DFT results

1. substitutional Pt on one Si site 4.4 Å below the Si-terminated C54-TiSi2(111) surface, lattice parameters a < b < c: rev-vdW-DF2 (remark: the clean surface is partly reconstructed) Pt height above the topmost atoms of the clean surface -4.09 Å, displacement Δr of Pt from its nominal lattice site 0.35 Å, shortest Pt–Si distance 2.42 Å, shortest Pt–Ti distance 2.61 Å, Bader charge on Pt -1.47 e, largest atomic displacement in the host lattice 0.26 Å